## amorphous indium gallium zinc oxide with an atomic ratio of In:Ga:Zn = 4:2:3, O atom (bonded to 4 In; 3.74 Å from the defect) at an O vacancy holding one H (charge -1; as H on metal; the missing O was bonded to 1 In, 1 Ga and 2 Zn; nearest metals In at 1.4 Å, In at 2.1 Å, In at 2.1 Å, Zn at 3.0 Å and Ga at 3.4 Å)
DFT-r2SCAN results
remark: such values missed their lab check; a learned potential made the glass; metals trap two of the electrons, and in HSE06 such forms are almost never as stable as charge +1
¹⁷O quadrupolar coupling constant C_Q: -1.78 MHz
quadrupole asymmetry parameter η: 0.85